DFT results

LaMn2BSi2 (P4/mmm, #123) by PBEsol => mean density of states in a window of roughly ±0.4 eV centred on EF 0.620 states/eV per atom, spin polarisation in the vicinity of the Fermi level -15.58 %, highest spin moment of any atom 0.508 μB
NbW3Se8 (Pmm2, #25), As atom occupying a Se lattice site (site 2 of 4), 1 in 16 by SG4 => mean density of states in a window of roughly ±0.4 eV centred on EF 0.417 states/eV per atom
Ba2CuO3 (Immm, #71), N atom occupying an O lattice site (next to 1 Cu), 6.67% N by r²SCAN+SOC (remark: doubtful: the average over energy may be far from the value at the Fermi level itself, and can even change the other way) => mean density of states in a window of roughly ±0.4 eV centred on EF 0.211 states/eV per atom
Mg12In3Bi (P4/mmm, #123), neutral interstitial C atom, 32-atom cell by PBEsol (remark: doubtful) => mean density of states in a window of roughly ±0.4 eV centred on EF 0.389 states/eV per atom
Cu2HgGeSe2Te2 (C2), Cd substituting for Hg, 1 in 4 by PBEsol => mean density of states in a window of roughly ±0.4 eV centred on EF 0.142 states/eV per atom
Chevrel-phase Mo6SnSe8, neutral Mo vacancy, 30-atom cell by PBEsol => mean density of states in a window of roughly ±0.4 eV centred on EF 0.476 states/eV per atom
B3N2As (P3m1, #156) by HSE12s => mean density of states in a window of roughly ±0.4 eV centred on EF 0.060 states/eV per atom
Ni5Cu3In4 (P3m1, #156), Au atom occupying a Cu lattice site (next to 5 In and 9 Ni), 1 in 9 by PBEsol => mean density of states in a window of roughly ±0.4 eV centred on EF 0.567 states/eV per atom
SrHgSn (Cmc21), Zr substituting for Sr, 1 in 8 by r²SCAN+SOC => mean density of states in a window of roughly ±0.4 eV centred on EF 0.336 states/eV per atom
Sc2Co3Cu4 (Fmmm, #69) by BEEF-vdW => mean density of states in a window of roughly ±0.4 eV centred on EF 0.682 states/eV per atom, spin polarisation in the vicinity of the Fermi level -26.66 %, highest spin moment of any atom 1.243 μB
Ag3CuCo2Sn2 (R-3m, #166), neutral Co vacancy, 32-atom cell by PBEsol => mean density of states in a window of roughly ±0.4 eV centred on EF 0.615 states/eV per atom, spin polarisation in the vicinity of the Fermi level -10.71 %, highest spin moment of any atom 0.300 μB
Pt7Ag5 (C2/m), neutral Pt vacancy (next to 6 Ag and 6 Pt), 36-atom cell by AM05 => mean density of states in a window of roughly ±0.4 eV centred on EF 0.735 states/eV per atom